Computed values

Calculations on randomly placed Ir atoms on Al sites in IrAl (space group Pm-3m) (6.1 per 100 lattice sites, or 12% of the Al sites) with GGA-PBEsol (remark: a cell changed shape, which a film might not allow) yield a shortest distance from Al to the nearest Al of 2.71 Å, a shortest distance from Al to the nearest Ir of 2.44 Å and a shortest distance from Ir to the nearest Ir of 2.55 Å.